PtCs₂P₂ (C2/m) / r2SCAN meta-GGA / mass per unit volume: 5.00 g/cm^3 / E_compound − E_competing phases: 55 meV atom⁻¹ / E_coh per atom: 3.39 eV atom⁻¹
Mn₂Ca₅O₈ (Immm) / r2SCAN meta-GGA / volume: 13 Å3/atom